First-principles data

BaMnP2Se8 in P-3, Si substituting for P, 1 in 6 by r²SCAN → lattice constant a 6.235 Å, lattice constant c 8.994 Å, mean distance from the doped site to its 4 nearest neighbours 2.277 Å, change in volume per atom -0.411 %
Ag4SSe in P4mm, Pb substituting for Ag, 1 in 16 by BLYP (remark: doubtful: the moment doesn't fit the electron count, so bands are partly filled on this k-mesh) → net spin moment of the cell 0.778 μB, largest spin moment on one atom 0.244 μB
GdFeO3-type VYO3, Br(O) (4-fold site), on 1 of 24 sublattice sites by GGA-PBEsol → substitution energy 6.00 eV
MnC2O6 in No. 148, 2D sheet, layer count 2 by rVV10 → electron affinity 6.24 eV
MoRuCoAl9 in R3, Au substituting for Co, 1 in 4 by r2SCAN+rVV10 (remark: doubtful: it includes the strain energy of another functional's geometry) → substitution energy -0.19 eV
TiAg2 intermetallic in No. 191, (10-11) surface plane, film thickness 8.9 Å by HISS → work function 4.14 eV
magnesium rhodium silicide (MgRhSi2) in No. 63, (010) surface plane, film thickness 4.5 Å by r²SCAN → mean distance to the nearest neighbour 2.542 Å, distance between the film's outermost nuclei 3.211 Å, shortest distance between two atoms 2.461 Å
rubidium potassium sodium arsenide (RbK3Na2As2) in No. 156, (11-20) surface plane, film thickness 8.0 Å by HSE → ionization potential 2.61 eV